Simulation summary

HSE06 on r²SCAN geometries gives an H atom (of a hydroxyl; nearest O at 0.977 and 1.81 Å; its O has Zn at 2.15 Å (which has 3 O), In at 2.18 Å (6 O), In at 2.37 Å (5 O)) at interstitial H (charge -1; as a hydroxyl; nearest metals Ga at 2.4 Å, In at 2.5 Å, Zn at 2.5 Å, In at 2.8 Å and In at 2.8 Å) in InGaZnO4 (amorphous, quench rate = 270 K/ps) (remark: such values missed their lab check, which had only other elements; a learned potential made the glass; metals trap two of the electrons, and in HSE06 such forms are almost never as stable as charge +1; includes a lasting rearrangement of the glass) a ²H C_Q of 0.257 MHz and a quadrupolar asymmetry of 0.03.